Simulation summary

r2SCAN+rVV10 gives a surface Al atom (bonded to 3 O, and to O of the adsorbate; 0.6 Å below the adsorbate-free surface's top heavy atom) beside reacted H2O (split into OH (on Al) and H (on O)) on bare a-Al2O3 surface (adsorbed at a surface density of 0.90 × 10¹⁴ per cm²) (remark: one small patch, and a learned potential made the glass; other products may be lower) a shortest bond length Al-O of 1.68 Å, a longest bond length Al-O of 1.89 Å and a bond length Al-O (to the adsorbate) of 1.73 Å.